Computed values

| Crystal | Functional | DOS near EF (about ±0.2 eV) [states/eV per atom] | Mean magnitude of the group velocity on the Fermi surface [10⁵ m/s] |
|---|---|---|---|
| fluorite-type CoSi₂ | AM05 | 0.334 | 7.671 |